crystal	case	method	remark	result
otherwise hydrogen-terminated Si(001) 2x1 surface	reaction SnCl4(g) → SnCl3* + Cl* (dissociative adsorption; SnCl3 goes to the Ge atom and Cl to the Si atom) at neighbouring atoms of two dimers in one row (bare Si and bare Ge), 2.36 nm² surface cell	RPBE//r2SCAN+rVV10	not checked against measurements	adsorption energy before reaction (negative if bound) 0.17 eV; reaction energy (from the separated reactants to the product) -2.28 eV
H-passivated 4H-SiC(11-20)	reaction NH2(g) + H* → NH3(g) (abstraction by a radical) at a surface Si atom, 1.07 nm² surface cell	ωB97M-V//r2SCAN+rVV10 with a CCSD(T) cluster correction	not checked against measurements	adsorption energy before reaction (negative if bound) -0.15 eV; reaction energy (from the separated reactants to the separated products) -0.84 eV; reaction energy (from the separated reactants to the adsorbed products, before desorption) -1.06 eV; desorption energy of the gaseous product 0.22 eV
α-cristobalite SiO₂(101) with 4.9 single Si-OH groups per nm²	reaction O-SiH(NMe2)2* + NH3 → O-SiH(NH2)(NMe2)* + HNMe2 (co-reactant's ligand exchange; following O-H* + SiH(NMe2)3 → O-SiH(NMe2)2* + HNMe2; the grafted Si is bonded to one O of the surface), 1.63 nm² surface cell	r2SCAN+rVV10	not checked against measurements	adsorption energy before reaction (negative if bound) -0.70 eV; reaction energy (from the separated reactants to the separated products) 0.26 eV; reaction energy (from the separated reactants to the separated products, at the best site found) -0.11 eV; reaction energy (from the separated reactants to the adsorbed products, before desorption) -0.52 eV; desorption energy of the gaseous product 0.78 eV
otherwise H-passivated Si(110) surface	reaction GeH3C4H9(g) → GeH2C4H9* + H* (dissociative adsorption) at two bonded surface atoms (bare Si and bare Si), 1.25 nm² surface cell	HSE06-D3(BJ)//r2SCAN+rVV10	not checked against measurements	adsorption energy before reaction (negative if bound) -0.81 eV; reaction energy (from the separated reactants to the product, at the best site found) -2.81 eV